At the DLPNO-CCSD(T)/CBS//B3LYP-D4 plus ωB97M-V/SMD solvation with no outer waters level, the aqueous equilibrium [Ga(C2H3O2)(H2O)5]²⁺ + C2H3O2⁻ ⇌ [Ga(C2H3O2)2(H2O)4]⁺ + H2O (ligand, in any protonation state: acetate) (remark: the same calculation in ωB97M-V/SMD missed its lab check; the method's mean absolute error on like measurements is 9.5 log units) shows a log10 of the complex formation constant at 25 °C of 12.5.

According to r2SCAN-D4/SMD//B3LYP-D4 with no outer waters, [Al(H₂O)₆]^3+ + C₆H₁₅NO₃ <=> [Al(C₆H₁₆NO₃)(OH)(H₂O)₄]^3+ + H₂O (aqueous) (ligand, in any protonation state: triethanolamine) (remark: the same calculation in ωB97M-V/SMD missed its lab check; the method's mean absolute error on like measurements is 8.8 log units) has a log10 of the complex formation constant at 25 °C of 12.9.

At the ωB97M-V/SMD//B3LYP-D4 with no outer waters level, the ligand substitution [Pt(H₂O)₄]²⁺ + C₂H₇NO ⇄ [Pt(C₂H₇NO)(H₂O)₂]²⁺ + 2 H₂O in aqueous medium (ligand, in any protonation state: ethanolamine) (remark: this method missed its lab check; the method's mean absolute error on like measurements is 8.1 log units) shows a log10 of the complex formation constant at 25 °C of 18.5 and a standard Gibbs free energy change for the reaction at 25 °C of -105.5 kJ mol⁻¹.

According to ωB97M-V/SMD//B3LYP-D4 with 12 explicit outer waters, the substitution of C₂H₃N₃ for H₂O in aqueous [Pb(H₂O)₆]²⁺ to form [Pb(C₂H₃N₃)(H₂O)₅]²⁺ (ligand, in any protonation state: 1,2,4-triazole) (remark: this method missed its lab check; the method's mean absolute error on like measurements is 1.8 log units) has a log10 of the complex formation constant at 25 °C of 2.9 and a standard Gibbs free energy change for the reaction at 25 °C of -16.7 kJ mol⁻¹.

At the PBE0-D3(BJ)/SMD//B3LYP-D4 with 12 explicit outer waters level, the aqueous-phase displacement of H₂O from the [Pd(H₂O)₄]²⁺ ion by Cl⁻ to form [PdCl(H₂O)₃]⁺ (remark: the same calculation in ωB97M-V/SMD missed its lab check; the method's mean absolute error on like measurements is 2.2 log units; a structure keeps a stray imaginary mode) shows a log10 of the complex formation constant at 25 °C of 5.1.

According to LC-ωPBE-D3(BJ)/SMD//B3LYP-D4 with no outer waters, the reaction of [Cd(H₂O)₇]²⁺ with C₂H₄NO₂⁻ in water to give [Cd(C₂H₄NO₂)(H₂O)₄]⁺ and 3 H₂O (ligand, in any protonation state: glycinate) (remark: the same calculation in ωB97M-V/SMD missed its lab check; the method's mean absolute error on like measurements is 8.8 log units) has a log10 of the complex formation constant at 25 °C of 15.1.

According to r2SCAN-D4/SMD//B3LYP-D4 with 12 explicit outer waters, the aqueous equilibrium [Sn(H2O)5]²⁺ + C5H7O2⁻ ⇌ [Sn(C5H7O2)(H2O)2]⁺ + 3 H2O (ligand, in any protonation state: acetylacetonate) (remark: the same calculation in ωB97M-V/SMD missed its lab check; the method's mean absolute error on like measurements is 1.9 log units) has a log10 of the complex formation constant at 25 °C of 5.0.

At the DLPNO-CCSD(T)/CBS//B3LYP-D4 plus ωB97M-V/SMD solvation with no outer waters level, the aqueous equilibrium [SbCl5(H2O)] + Cl⁻ ⇌ [SbCl6]⁻ + H2O (remark: the same calculation in ωB97M-V/SMD missed its lab check; the method's mean absolute error on like measurements is 9.5 log units) shows a log10 of the complex formation constant at 25 °C of 15.9.

At the ωB97M-V/SMD//B3LYP-D4 with 12 explicit outer waters level, the substitution of H₂PO₂⁻ for H₂O in aqueous [Al(H₂O)₆]³⁺ to form [Al(H₂PO₂)(H₂O)₅]²⁺ (ligand, in any protonation state: hypophosphite) (remark: this method missed its lab check; the method's mean absolute error on like measurements is 1.8 log units) shows a log10 of the complex formation constant at 25 °C of 3.8 and a standard Gibbs free energy change for the reaction at 25 °C of -21.7 kJ mol⁻¹.

According to LC-ωPBE-D3(BJ)/SMD//B3LYP-D4 with no outer waters, the substitution of C₄H₄NO₂⁻ for H₂O in aqueous [Ga(H₂O)₆]³⁺ to form [Ga(C₄H₅NO₂)(OH)(H₂O)₄]²⁺ (ligand, in any protonation state: succinimidate) (remark: the same calculation in ωB97M-V/SMD missed its lab check; the method's mean absolute error on like measurements is 8.8 log units) has a log10 of the complex formation constant at 25 °C of 16.2.

At the PBE0-D3(BJ)/SMD//B3LYP-D4 with 12 explicit outer waters level, the reaction [Co(H₂O)₆]²⁺ + C₂O₄²⁻ ⇌ [Co(C₂O₄)(H₂O)₄] + 2 H₂O in aqueous solution (ligand, in any protonation state: oxalate) (remark: the same calculation in ωB97M-V/SMD missed its lab check; the method's mean absolute error on like measurements is 2.2 log units) shows a log10 of the complex formation constant at 25 °C of 9.8.

According to r2SCAN-D4/SMD//B3LYP-D4 with no outer waters, the aqueous equilibrium [MoCl(H2O)5]²⁺ + Cl⁻ ⇌ [MoCl2(H2O)4]⁺ + H2O (remark: the same calculation in ωB97M-V/SMD missed its lab check; the method's mean absolute error on like measurements is 8.8 log units) has a log10 of the complex formation constant at 25 °C of 12.2.